Simulation summary

## gaseous VO2(OH)⁻, doublet, anion of: hydroxodioxovanadium
ωB97X-D3(BJ) results
smallest vanadium–oxygen internuclear separation (central atom to ligand): 1.637 Å
longest V(center)–O(ligand) distance: 1.875 Å
smallest O–V–O bond angle: 119 degrees
widest angle at vanadium between two V–O bonds: 121 degrees